DFT results

Ge vacancy with added H near the interface of pseudomorphic Si0.5Ge0.5 on Si(001), 3.5 Å into the Si0.5Ge0.5 from interface 1
functional: TASK
remark: one site in one model; the same calculation in HSE06 missed its lab check
transition level above valence band of Si0.5Ge0.5 (0/-1): 0.25 eV
transition level above valence band of Si0.5Ge0.5 (-1/-2): 0.60 eV

interstitial H near the interface of SiO2 on relaxed Si0.5Ge0.5(001), 0.3 Å into the Si0.5Ge0.5 from interface 1, bonded to 2 Si at charge +1, bonded to 1 Si at charge -1
functional: TASK
remark: one site in one model; the same calculation in HSE06 missed its lab check
transition level above valence band of Si0.5Ge0.5 (+1/-1): 0.37 eV